Relaxed structures from a DFT study of interstitial H in amorphous In-Si oxide (In:Si = 14:1)

They can include metastable forms and reference structures, such as a clean host or a free molecule. Learned potentials proposed many of the starting structures, and made any amorphous part.

A periodic cell (HIn56O92Si4, charge +1), relaxed in r2SCAN:
153
Lattice="12.5791 0 0 0 12.5791 0 0 0 12.5791" pbc="T T T"
O 2.924 4.868 0.036
Si 3.003 6.503 0.013
In 2.325 10.489 0.018
In 9.629 7.259 0.107
O 6.205 8.79 0.176
O 0.351 9.835 0.197
O 7.597 6.349 0.295
In 8.502 4.28 0.429
O 12.115 4.66 0.663
In 7.573 0.511 0.803
O 5.387 0.183 0.933
In 0.283 0.675 0.919
In 3.573 1.428 0.979
O 11.079 1.876 1.148
O 1.604 2.36 1.205
O 7.411 10.778 1.199
O 7.659 2.587 1.263
O 3.738 7.025 1.35
O 11.128 7.835 1.387
O 4.535 3.375 1.548
In 0.177 6.462 1.504
O 9.713 5.41 1.608
In 5.257 10.653 1.582
O 10.606 10.946 1.617
In 6.443 7.319 1.776
O 3.154 10.276 1.92
In 12.202 9.589 2.246
In 11.208 3.985 2.516
O 8.285 8.132 2.55
In 6.367 3.5 2.575
O 1.537 5.238 2.655
O 8.382 0.03 2.814
O 1.049 8.043 2.755
O 5.306 8.766 2.78
In 8.925 10.268 2.826
In 10.354 0.843 2.878
In 3.522 4.994 2.878
O 5.553 5.628 2.874
O 0.115 0.57 2.958
O 3.207 0.934 2.976
In 3.145 8.328 2.973
In 9.971 7.202 3.331
H 4.908 1.436 3.413
O 9.772 2.741 3.418
O 11.599 5.96 3.423
In 1.525 2.21 3.539
O 0.914 10.854 3.47
O 5.271 11.444 3.627
In 3.053 11.587 3.628
O 5.739 1.82 3.805
O 10.674 9.269 3.779
O 7.61 4.473 3.908
O 12.463 3.292 4.15
In 0.858 6.421 4.359
Si 0.164 12.01 4.406
In 6.932 12.516 4.449
O 3.094 3.43 4.458
O 3.034 6.698 4.496
O 7.713 10.417 4.606
O 11.111 12.348 4.554
In 5.698 9.545 4.697
O 3.373 9.747 4.654
In 6.412 5.821 4.904
O 1.411 0.387 5.064
In 8.791 3.292 5.156
O 9.666 7.534 5.537
O 5.618 7.617 5.529
O 0.366 8.09 5.653
In 5.003 2.472 5.757
O 9.946 4.966 5.816
In 11.1 9.201 5.845
O 0.074 10.92 5.819
In 1.764 9.748 5.92
O 8.395 0.185 5.995
O 4.986 4.673 6.062
O 5.627 0.444 6.241
In 11.694 3.769 6.176
O 0.499 5.383 6.164
O 7.082 2.952 6.321
O 10.209 2.33 6.357
In 2.309 3.982 6.354
In 10.511 0.342 6.491
Si 9.294 6.286 6.533
In 3.886 6.877 6.485
O 7.685 5.985 6.622
O 5.989 10.017 6.718
In 8.083 10.637 6.827
O 10.165 10.835 6.916
O 0.774 2.686 7.021
O 3.433 2.275 7.136
In 1.592 0.632 7.185
O 2.758 11.345 7.283
O 2.482 8.412 7.379
In 7.385 1.244 7.551
O 2.596 5.62 7.579
In 0.627 7.082 7.555
In 5.018 11.576 7.767
O 12.114 0.242 7.941
In 6.177 4.624 7.863
O 9.943 6.503 8.018
O 11.647 8.769 8.001
In 6.27 8.336 8.133
O 8.281 8.902 8.055
O 5.174 6.553 8.177
O 7.158 11.841 8.392
O 11.404 4.097 8.46
In 11.626 10.857 8.542
O 6.037 2.524 8.71
In 2.618 9.898 8.921
In 0.384 2.987 9.13
O 4.699 9.69 9.055
O 1.877 1.379 9.202
O 8.809 1.401 9.188
In 3.954 2.152 9.264
O 7.759 4.689 9.258
In 9.874 8.324 9.299
O 4.356 0.06 9.422
In 9.869 4.88 9.472
O 1.156 7.043 9.536
In 2.888 5.726 9.641
O 0.838 10.809 9.669
O 4.361 4.224 9.823
O 10.042 10.771 9.944
In 8.343 12.098 10.149
O 6.538 7.929 10.205
In 7.504 2.728 10.285
O 1.558 4.222 10.295
In 0.947 0.161 10.559
O 9.317 6.519 10.711
In 7.136 6.119 10.789
O 2.567 9.186 10.929
O 11.125 8.538 11.045
In 4.822 8.848 11.015
O 12.468 2.19 11.058
In 0.585 8.363 11.061
O 6.964 10.789 11.17
O 6.944 0.979 11.298
O 9.42 3.423 11.256
O 3.923 6.828 11.271
In 5.193 12.446 11.295
O 4.051 1.895 11.533
In 10.519 1.621 11.695
O 6.668 4.2 11.685
O 11.89 12.36 11.808
In 4.65 3.86 11.93
In 10.711 10.58 12.049
O 4.399 10.665 12.104
O 9.245 12.575 12.103
In 1.047 3.737 12.249
O 8.895 9.226 12.253
Si 7.419 9.844 12.395
O 2.05 12.562 12.438
O 1.461 7.006 12.468

A periodic cell (HIn56O92Si4, charge +1), relaxed in HSE06:
153
Lattice="12.5791 0 0 0 12.5791 0 0 0 12.5791" pbc="T T T"
O 2.921 4.865 0.041
Si 2.991 6.498 0.012
In 2.33 10.484 0.024
In 9.546 7.232 0.197
O 6.199 8.802 0.177
O 0.382 9.804 0.196
O 7.545 6.32 0.303
In 8.476 4.252 0.427
O 12.133 4.652 0.716
In 7.563 0.515 0.798
O 5.392 0.164 0.941
In 0.28 0.671 0.941
In 3.572 1.419 1.002
O 11.076 1.856 1.165
O 1.605 2.346 1.21
O 7.425 10.766 1.196
O 7.617 2.587 1.268
O 3.73 7.052 1.327
O 11.132 7.818 1.361
In 0.182 6.473 1.51
O 4.52 3.364 1.565
O 9.692 5.393 1.577
In 5.274 10.641 1.574
O 10.59 10.87 1.572
In 6.423 7.321 1.771
O 3.181 10.258 1.907
In 12.204 9.581 2.223
In 11.211 4.016 2.536
O 8.317 8.104 2.498
In 6.339 3.479 2.592
O 1.554 5.286 2.661
O 8.388 0.041 2.811
O 1.048 8.053 2.762
O 5.313 8.764 2.779
In 8.932 10.265 2.806
In 10.339 0.889 2.904
In 3.515 4.984 2.912
O 5.536 5.624 2.86
O 0.105 0.61 2.971
O 3.197 0.922 2.989
In 3.146 8.316 2.974
O 9.767 2.783 3.403
O 11.599 5.981 3.424
In 9.999 7.239 3.351
O 0.916 10.903 3.393
H 4.887 1.43 3.456
In 1.519 2.203 3.568
O 5.283 11.432 3.628
In 3.058 11.568 3.59
O 5.717 1.814 3.837
O 10.682 9.273 3.774
O 7.576 4.446 3.914
O 12.474 3.32 4.154
In 0.864 6.421 4.369
Si 0.168 12.019 4.373
In 6.942 12.498 4.448
O 3.059 3.449 4.468
O 3.033 6.707 4.516
O 11.104 12.329 4.518
O 3.362 9.757 4.637
O 7.721 10.405 4.59
In 5.706 9.545 4.693
In 6.404 5.825 4.873
O 1.379 0.404 5.076
In 8.812 3.321 5.154
O 9.706 7.532 5.545
O 5.605 7.609 5.465
O 0.39 8.096 5.657
O 0.093 10.898 5.747
In 5.035 2.466 5.797
O 9.991 4.963 5.82
In 11.133 9.218 5.835
In 1.786 9.757 5.926
O 8.392 0.166 5.998
O 5.027 4.648 6.036
In 11.72 3.76 6.188
O 0.522 5.393 6.186
O 5.648 0.442 6.257
O 10.244 2.308 6.281
O 7.127 2.942 6.328
In 10.51 0.323 6.449
In 2.326 3.988 6.379
Si 9.329 6.279 6.526
In 3.917 6.88 6.495
O 7.726 5.961 6.562
O 6.005 10.002 6.721
In 8.095 10.629 6.835
O 10.17 10.825 6.898
O 3.442 2.279 7.131
O 0.791 2.709 7.056
In 1.57 0.63 7.195
O 2.766 11.355 7.282
O 2.5 8.431 7.383
In 0.658 7.111 7.543
In 7.386 1.234 7.552
O 2.648 5.623 7.597
In 6.29 4.641 7.783
In 5.038 11.573 7.771
O 12.102 0.218 7.876
O 9.939 6.492 8.027
O 11.653 8.791 7.979
O 5.284 6.548 8.101
O 8.29 8.911 8.095
In 6.282 8.366 8.184
O 7.169 11.832 8.387
O 11.352 4.034 8.481
In 11.611 10.867 8.557
O 6.032 2.582 8.685
In 2.619 9.925 8.918
O 4.696 9.699 9.066
O 1.861 1.378 9.213
O 8.761 1.417 9.178
In 0.357 2.974 9.155
In 3.96 2.151 9.251
O 7.779 4.708 9.268
In 9.902 8.303 9.283
O 4.396 0.083 9.411
In 9.877 4.886 9.509
O 1.135 7.046 9.52
O 0.852 10.87 9.63
In 2.805 5.685 9.677
O 4.238 4.175 9.889
O 10.046 10.863 9.949
O 6.489 7.902 10.232
In 8.33 12.125 10.156
In 7.484 2.734 10.275
O 1.425 4.265 10.337
In 0.95 0.167 10.595
In 7.149 6.114 10.791
O 9.337 6.521 10.753
O 2.55 9.21 10.912
O 11.163 8.63 10.958
In 4.794 8.843 11.025
O 12.455 2.165 11.075
In 0.594 8.352 11.065
O 6.976 10.8 11.177
O 6.923 0.989 11.294
O 9.401 3.403 11.272
O 3.871 6.832 11.251
In 5.183 12.453 11.303
O 4.049 1.863 11.567
In 10.52 1.619 11.731
O 6.642 4.196 11.662
O 11.898 12.346 11.846
In 4.634 3.831 11.947
In 10.712 10.566 12.021
O 9.225 0.033 12.107
O 4.397 10.667 12.093
O 8.884 9.194 12.225
In 1.035 3.727 12.285
Si 7.424 9.84 12.387
O 1.445 6.987 12.462
O 2.04 12.547 12.463

A periodic cell (HIn56O92Si4, charge -1), relaxed in r2SCAN:
153
Lattice="12.5791 0 0 0 12.5791 0 0 0 12.5791" pbc="T T T"
O 2.923 4.898 0.033
In 9.642 7.258 0.104
In 2.353 10.538 0.099
O 6.213 8.773 0.162
O 0.377 9.87 0.237
O 7.591 6.354 0.275
In 8.463 4.295 0.434
O 12.082 4.731 0.622
In 7.569 0.511 0.809
In 0.317 0.718 0.897
O 5.396 0.2 0.955
In 3.583 1.467 1.031
O 11.076 1.931 1.114
O 1.564 2.43 1.136
O 7.638 2.593 1.232
O 7.424 10.764 1.188
O 3.757 7.091 1.304
O 11.13 7.867 1.384
In 0.181 6.506 1.485
O 4.543 3.377 1.569
O 9.697 5.437 1.582
In 5.277 10.658 1.597
O 10.597 10.909 1.597
In 6.44 7.299 1.769
O 3.18 10.325 2.002
In 12.222 9.63 2.281
In 11.179 4.011 2.465
O 8.282 8.138 2.546
In 6.386 3.424 2.648
O 1.543 5.287 2.612
O 1.066 8.07 2.745
O 8.414 0.008 2.78
O 2.815 0.8 2.778
O 5.342 8.752 2.773
In 8.934 10.291 2.841
O 12.53 0.517 2.908
In 10.348 0.862 2.855
In 3.509 4.94 2.89
O 5.536 5.609 2.861
In 3.173 8.326 2.973
In 9.967 7.219 3.329
O 9.739 2.758 3.381
O 11.595 5.984 3.402
In 1.42 2.166 3.565
O 0.906 10.871 3.588
O 5.393 11.412 3.605
O 10.678 9.269 3.784
In 3.225 11.641 3.786
O 7.68 4.558 3.87
O 6.042 1.878 3.953
O 12.428 3.364 4.097
In 0.86 6.435 4.337
In 6.959 0.014 4.436
O 3.042 3.379 4.426
Si 0.055 12.023 4.431
O 3.044 6.628 4.481
O 10.975 12.222 4.526
O 7.755 10.425 4.638
In 5.746 9.536 4.692
O 3.448 9.59 4.678
In 6.41 5.813 4.875
In 8.774 3.293 5.141
O 0.945 0.65 5.157
H 3.291 12.362 5.388
O 9.681 7.534 5.539
O 5.652 7.608 5.528
O 0.375 8.13 5.615
In 5.005 2.398 5.671
O 9.948 4.961 5.826
In 11.101 9.219 5.847
In 1.783 9.815 5.856
O 0.049 10.951 5.901
O 8.408 0.204 6.028
O 4.978 4.633 6.006
In 11.714 3.786 6.153
O 0.498 5.419 6.152
O 5.677 0.441 6.335
O 10.262 2.317 6.267
In 2.369 3.996 6.342
O 7.143 3.024 6.427
In 10.53 0.336 6.483
Si 9.3 6.287 6.53
In 3.89 6.906 6.452
O 7.689 6.002 6.61
O 5.982 10.01 6.729
In 8.071 10.661 6.837
O 10.155 10.836 6.945
O 0.806 2.76 7.044
O 3.458 2.272 7.112
In 1.585 0.649 7.162
O 2.498 8.423 7.296
O 2.678 11.314 7.403
In 0.651 7.124 7.516
In 7.363 1.241 7.576
O 2.603 5.642 7.565
In 6.236 4.596 7.783
In 4.98 11.556 7.781
O 12.102 0.263 8.013
O 9.935 6.508 8.02
O 11.638 8.755 7.99
O 5.192 6.515 8.142
In 6.269 8.318 8.114
O 8.278 8.903 8.054
O 11.357 4.068 8.444
O 7.153 11.825 8.42
In 11.625 10.851 8.534
O 6.027 2.541 8.751
In 2.568 9.797 8.934
O 4.668 9.657 9.046
In 0.375 3.008 9.121
O 1.875 1.393 9.196
O 8.805 1.406 9.208
In 3.956 2.145 9.251
O 7.753 4.701 9.258
In 9.871 8.334 9.304
O 4.369 0.066 9.439
In 9.857 4.885 9.471
O 1.262 7.228 9.485
In 2.881 5.756 9.626
O 0.781 10.72 9.729
O 4.263 4.195 9.863
O 10.037 10.758 9.949
O 6.525 7.932 10.187
In 8.335 12.093 10.159
In 7.496 2.735 10.298
O 1.426 4.367 10.274
In 0.92 0.137 10.516
O 9.315 6.534 10.702
In 7.124 6.127 10.771
O 12.454 2.208 11.028
In 4.828 8.877 11.023
O 2.599 9.239 10.996
In 0.602 8.448 11.079
O 11.138 8.536 11.055
O 3.925 6.843 11.243
O 6.959 10.776 11.168
O 6.943 0.976 11.303
O 9.401 3.443 11.261
In 5.168 12.481 11.329
O 4.054 1.891 11.565
In 10.513 1.633 11.679
O 6.641 4.217 11.671
O 11.877 12.38 11.802
In 4.632 3.86 11.949
O 9.243 0 12.104
In 10.709 10.588 12.053
O 4.424 10.684 12.143
In 1.012 3.788 12.22
O 8.893 9.211 12.225
O 1.463 7.027 12.438
Si 7.422 9.832 12.389
O 2.037 12.578 12.368
Si 3.009 6.533 12.572

A periodic cell (HIn56O92Si4, charge -1), relaxed in HSE06:
153
Lattice="12.5791 0 0 0 12.5791 0 0 0 12.5791" pbc="T T T"
O 2.924 4.898 0.033
In 2.354 10.525 0.101
In 9.559 7.238 0.195
O 6.211 8.779 0.159
O 0.404 9.832 0.23
O 7.546 6.323 0.287
In 8.44 4.264 0.431
O 12.108 4.717 0.671
In 7.562 0.513 0.802
In 0.311 0.717 0.919
O 5.401 0.181 0.959
In 3.586 1.466 1.054
O 11.071 1.921 1.13
O 1.567 2.413 1.127
O 7.604 2.588 1.24
O 7.433 10.752 1.185
O 3.751 7.129 1.27
O 11.136 7.845 1.36
In 0.189 6.509 1.494
O 4.535 3.374 1.588
O 9.681 5.405 1.552
In 5.288 10.646 1.59
O 10.584 10.845 1.558
In 6.425 7.301 1.768
O 3.199 10.313 1.99
In 12.223 9.62 2.255
In 11.181 4.033 2.481
O 8.325 8.107 2.489
O 1.569 5.327 2.621
In 6.365 3.399 2.665
O 8.425 0.014 2.773
O 2.834 0.825 2.807
O 1.065 8.071 2.75
O 5.352 8.755 2.766
In 8.939 10.294 2.822
O 12.527 0.568 2.922
In 10.341 0.901 2.879
In 3.51 4.93 2.935
O 5.52 5.615 2.855
In 3.172 8.308 2.97
O 9.742 2.79 3.377
O 11.598 6.001 3.403
In 10.001 7.259 3.355
O 0.887 10.911 3.497
In 1.421 2.171 3.593
O 5.39 11.403 3.603
In 3.215 11.622 3.742
O 10.687 9.28 3.781
O 7.645 4.531 3.875
O 6.03 1.865 3.977
O 12.442 3.39 4.101
In 0.869 6.437 4.349
In 6.956 0.004 4.428
O 3.016 3.403 4.447
Si 0.069 12.034 4.399
O 3.044 6.623 4.508
O 10.987 12.226 4.504
O 7.754 10.415 4.618
In 5.74 9.537 4.69
O 3.448 9.553 4.663
In 6.4 5.812 4.857
In 8.795 3.324 5.142
O 0.949 0.654 5.158
H 3.204 12.2 5.383
O 9.726 7.54 5.549
O 5.64 7.601 5.468
O 0.413 8.142 5.623
In 5.032 2.402 5.704
O 9.988 4.967 5.827
In 11.149 9.243 5.836
O 0.089 10.94 5.832
In 1.832 9.838 5.875
O 8.399 0.186 6.022
O 5.023 4.605 5.995
O 10.287 2.309 6.213
In 11.735 3.783 6.16
O 0.517 5.433 6.175
O 5.676 0.441 6.346
In 10.521 0.329 6.445
O 7.188 3.011 6.429
In 2.38 4.006 6.369
Si 9.331 6.288 6.524
In 3.912 6.929 6.463
O 7.728 5.989 6.559
O 5.997 9.997 6.732
In 8.085 10.652 6.831
O 10.165 10.831 6.919
O 3.461 2.278 7.106
O 0.813 2.78 7.071
In 1.543 0.644 7.174
O 2.51 8.452 7.335
O 2.695 11.341 7.41
In 0.673 7.157 7.51
In 7.364 1.237 7.569
O 2.653 5.65 7.578
In 6.309 4.615 7.738
In 5.013 11.561 7.792
O 12.076 0.248 7.947
O 9.933 6.501 8.029
O 11.644 8.783 7.973
O 5.282 6.528 8.069
O 8.288 8.917 8.092
In 6.283 8.35 8.161
O 7.167 11.82 8.407
O 11.314 4.022 8.466
In 11.602 10.868 8.552
O 6.019 2.588 8.727
In 2.582 9.862 8.943
In 0.344 2.992 9.138
O 4.677 9.679 9.065
O 1.853 1.384 9.202
O 8.757 1.418 9.195
In 3.955 2.143 9.231
O 7.767 4.719 9.266
In 9.897 8.316 9.289
O 4.402 0.088 9.437
In 9.861 4.891 9.502
O 1.199 7.172 9.488
In 2.797 5.714 9.656
O 0.792 10.794 9.69
O 4.164 4.155 9.905
O 10.034 10.846 9.953
O 6.482 7.902 10.209
In 8.318 12.119 10.163
In 7.475 2.738 10.285
O 1.341 4.362 10.305
In 0.923 0.149 10.561
O 9.336 6.535 10.745
In 7.144 6.122 10.778
O 12.435 2.182 11.035
O 11.168 8.63 10.972
In 4.805 8.865 11.032
O 2.578 9.251 10.969
In 0.608 8.424 11.076
O 3.873 6.844 11.216
O 6.97 10.787 11.174
O 6.921 0.985 11.299
O 9.38 3.422 11.27
In 5.157 12.486 11.341
O 4.051 1.868 11.601
O 6.617 4.212 11.649
In 10.511 1.632 11.714
O 11.882 12.369 11.843
In 4.618 3.837 11.957
In 10.707 10.578 12.025
O 9.223 0.036 12.104
O 4.417 10.678 12.133
In 1.006 3.776 12.246
O 8.884 9.185 12.202
O 1.447 7.008 12.433
Si 7.425 9.829 12.382
O 2.025 12.557 12.397
Si 2.997 6.53 12.567

A periodic cell (HIn56O92Si4, charge +1), relaxed in r2SCAN:
153
Lattice="12.5791 0 0 0 12.5791 0 0 0 12.5791" pbc="T T T"
In 8.603 4.257 0.045
O 3.063 4.755 0.095
Si 3.106 6.391 0.059
O 6.159 8.78 0.147
O 0.367 9.73 0.182
O 7.352 6.253 0.341
In 9.347 7.209 0.477
In 7.587 0.536 0.728
O 12.051 4.604 0.673
O 5.401 0.148 0.853
In 0.245 0.613 0.994
In 3.516 1.31 0.953
O 7.747 2.632 1.09
O 10.986 1.874 1.246
O 1.536 2.317 1.209
O 11.184 7.729 1.198
O 7.43 10.718 1.151
O 3.859 6.886 1.42
In 0.164 6.388 1.49
In 5.264 10.623 1.514
O 4.5 3.202 1.612
O 10.576 10.755 1.553
O 9.396 5.073 1.751
In 6.281 7.209 1.795
O 3.157 10.194 1.871
H 5.17 2.785 2.198
In 12.132 9.449 2.235
O 8.339 7.975 2.413
In 11.098 3.95 2.508
O 8.399 0.039 2.71
O 1.583 5.188 2.662
O 1.046 7.981 2.732
In 7.542 3.726 2.824
O 5.304 8.735 2.794
In 8.914 10.206 2.779
O 2.993 0.854 2.901
O 12.559 0.564 2.999
In 10.266 0.953 3.043
In 3.619 4.933 2.955
O 5.731 5.424 3.03
In 3.139 8.291 2.97
O 11.488 5.931 3.429
In 1.446 2.209 3.536
O 0.823 10.841 3.464
O 5.253 11.477 3.534
O 9.445 2.838 3.575
In 3.014 11.543 3.556
In 9.717 6.979 3.68
O 6.261 2.25 3.775
O 10.592 9.109 3.784
O 12.301 3.219 4.123
O 8.181 5.226 4.225
In 6.877 0.149 4.259
In 0.832 6.413 4.315
O 3.079 3.384 4.443
Si 0.093 12.014 4.415
O 3.05 6.68 4.481
O 7.699 10.435 4.511
O 3.342 9.747 4.62
O 11.031 12.346 4.617
In 5.673 9.624 4.657
O 1.309 0.422 5.07
In 6.406 5.91 5.06
In 5.014 2.545 5.488
In 8.822 3.513 5.505
O 5.567 7.708 5.609
O 0.364 8.085 5.619
O 9.645 7.576 5.774
In 11.098 9.251 5.827
O 0.04 10.922 5.834
O 8.357 0.266 5.883
In 1.74 9.76 5.902
O 5.594 0.522 6.082
O 4.919 4.736 6.082
O 0.532 5.396 6.109
In 11.755 3.833 6.262
O 10.303 2.392 6.369
O 7.038 3.16 6.422
In 2.398 3.989 6.377
O 9.933 5.063 6.369
In 3.823 6.921 6.503
In 10.425 0.395 6.565
O 5.956 10.075 6.65
In 8.037 10.72 6.7
O 7.57 6.23 6.884
Si 9.193 6.436 6.866
O 10.128 10.883 6.931
O 3.509 2.274 7.055
O 0.829 2.749 7.057
In 1.591 0.676 7.161
O 2.744 11.361 7.23
In 7.257 1.243 7.424
O 2.439 8.443 7.382
In 0.63 7.101 7.549
O 2.54 5.643 7.591
In 4.973 11.592 7.682
O 12.113 0.324 7.912
O 11.697 8.855 7.935
In 6.021 4.6 7.984
In 6.288 8.288 8.027
O 8.238 9.033 7.984
O 5.043 6.576 8.246
O 7.072 11.86 8.308
O 9.787 6.7 8.38
O 11.53 4.245 8.531
In 11.727 10.935 8.474
O 6.007 2.452 8.705
O 8.799 1.302 8.946
In 2.632 9.936 8.923
O 4.704 9.651 8.998
O 1.886 1.407 9.188
In 3.947 2.106 9.201
In 0.438 3.034 9.185
O 7.8 4.665 9.204
In 9.879 8.664 9.228
O 4.302 0.004 9.381
O 1.128 6.981 9.54
In 9.927 4.885 9.554
In 2.925 5.752 9.64
O 0.902 10.926 9.646
O 4.38 4.2 9.736
O 10.078 10.823 9.867
In 8.32 12.079 10.047
In 7.581 2.649 10.122
O 6.613 7.908 10.132
O 1.632 4.226 10.381
In 0.988 0.213 10.613
In 7.134 6.096 10.769
O 11.151 8.604 10.897
In 4.852 8.81 10.943
O 2.55 9.103 10.88
O 9.51 3.17 11.049
O 12.508 2.155 11.091
In 0.574 8.234 11.111
O 6.964 10.754 11.112
O 6.963 0.951 11.204
In 5.212 12.405 11.229
O 9.29 5.947 11.265
O 3.996 6.768 11.312
O 4.02 1.84 11.507
O 6.689 4.115 11.518
In 10.564 1.498 11.752
In 4.725 3.75 11.873
O 11.91 12.309 11.87
In 10.722 10.482 12.008
O 4.372 10.64 12.031
O 9.232 12.489 12.032
O 8.849 9.107 12.143
In 1.063 3.722 12.303
Si 7.405 9.797 12.339
O 1.563 6.891 12.512
In 2.314 10.419 12.544
O 2.031 12.507 12.489

A periodic cell (HIn56O92Si4, charge +1), relaxed in HSE06:
153
Lattice="12.5791 0 0 0 12.5791 0 0 0 12.5791" pbc="T T T"
In 8.574 4.263 0.056
O 3.037 4.768 0.081
Si 3.072 6.401 0.054
O 6.139 8.796 0.156
O 0.368 9.713 0.186
O 7.357 6.274 0.348
In 9.34 7.203 0.485
In 7.566 0.528 0.723
O 12.075 4.599 0.727
O 5.395 0.129 0.864
In 0.241 0.622 0.995
In 3.513 1.307 0.972
O 7.731 2.623 1.085
O 10.984 1.854 1.241
O 1.539 2.309 1.21
O 11.168 7.71 1.224
O 7.428 10.704 1.163
O 3.832 6.925 1.391
In 0.167 6.395 1.514
In 5.267 10.615 1.514
O 10.55 10.72 1.542
O 4.475 3.209 1.62
O 9.416 5.05 1.733
In 6.268 7.214 1.792
O 3.17 10.183 1.861
H 5.159 2.809 2.191
In 12.128 9.449 2.222
O 8.345 7.963 2.433
In 11.105 3.957 2.53
O 8.38 0.051 2.705
O 1.608 5.233 2.677
In 7.58 3.636 2.844
O 1.04 7.992 2.75
O 5.3 8.74 2.791
In 8.905 10.183 2.778
O 2.982 0.842 2.906
O 12.563 0.595 2.996
In 10.258 0.929 3.011
In 3.616 4.945 2.997
O 5.685 5.475 3.014
In 3.137 8.285 2.972
O 11.503 5.938 3.443
O 0.828 10.878 3.396
In 3.019 11.527 3.526
O 5.258 11.466 3.544
In 1.453 2.199 3.557
O 9.481 2.81 3.576
In 9.765 7.015 3.665
O 6.26 2.227 3.791
O 10.605 9.117 3.785
O 12.34 3.255 4.126
O 8.164 5.153 4.19
In 6.877 0.137 4.271
In 0.846 6.413 4.334
Si 0.103 12.018 4.38
O 3.07 3.394 4.462
O 3.05 6.7 4.51
O 7.701 10.43 4.513
O 3.328 9.757 4.608
O 11.031 12.318 4.566
In 5.681 9.619 4.656
In 6.428 5.919 5.002
O 1.285 0.434 5.078
In 5.034 2.549 5.503
In 8.868 3.52 5.504
O 5.591 7.7 5.554
O 0.381 8.084 5.639
O 9.666 7.577 5.758
In 11.122 9.261 5.819
O 0.06 10.902 5.769
O 8.352 0.249 5.896
In 1.759 9.764 5.911
O 4.985 4.719 6.039
O 5.607 0.531 6.101
O 0.576 5.394 6.136
O 10.337 2.373 6.339
In 11.794 3.815 6.262
O 10.024 5.07 6.29
O 7.101 3.126 6.412
In 2.416 3.996 6.402
In 10.434 0.373 6.494
In 3.883 6.917 6.508
O 5.947 10.07 6.659
In 8.039 10.711 6.705
O 7.648 6.12 6.805
Si 9.25 6.406 6.825
O 10.129 10.873 6.905
O 3.525 2.29 7.051
O 0.853 2.758 7.087
In 1.568 0.669 7.17
O 2.747 11.371 7.239
In 7.268 1.245 7.441
O 2.469 8.456 7.383
In 0.68 7.116 7.537
O 2.612 5.651 7.611
In 4.982 11.61 7.676
O 12.095 0.304 7.853
In 6.163 4.632 7.883
O 11.704 8.888 7.928
O 8.234 9.027 8.002
In 6.275 8.356 8.103
O 5.179 6.569 8.168
O 9.814 6.679 8.347
O 7.084 11.853 8.301
O 11.468 4.164 8.543
In 11.698 10.955 8.488
O 6.013 2.534 8.685
In 2.622 9.953 8.922
O 8.748 1.32 8.988
O 4.688 9.668 9.029
O 1.876 1.4 9.197
In 3.958 2.128 9.18
In 0.399 3 9.201
O 7.812 4.686 9.238
In 9.906 8.653 9.192
O 4.356 0.053 9.362
O 1.104 6.988 9.527
In 9.924 4.885 9.579
O 0.898 10.971 9.611
In 2.834 5.696 9.685
O 4.27 4.166 9.813
O 10.057 10.831 9.862
In 7.548 2.664 10.145
In 8.299 12.089 10.057
O 6.56 7.904 10.178
O 1.492 4.252 10.408
In 0.984 0.212 10.636
In 7.131 6.102 10.783
O 11.153 8.632 10.875
O 2.511 9.137 10.873
In 4.81 8.813 10.971
O 12.487 2.123 11.103
O 9.481 3.168 11.081
In 0.563 8.235 11.111
O 6.966 10.764 11.129
O 6.935 0.956 11.213
In 5.187 12.417 11.24
O 9.282 5.954 11.269
O 3.925 6.787 11.288
O 4.017 1.817 11.543
O 6.656 4.135 11.532
In 10.545 1.497 11.766
In 4.694 3.738 11.885
O 11.9 12.298 11.889
In 10.699 10.486 12.001
O 4.353 10.65 12.025
O 9.212 12.502 12.03
O 8.835 9.096 12.154
In 1.043 3.712 12.329
Si 7.398 9.794 12.345
O 1.524 6.889 12.508
O 2.014 12.497 12.501
In 2.3 10.419 12.559
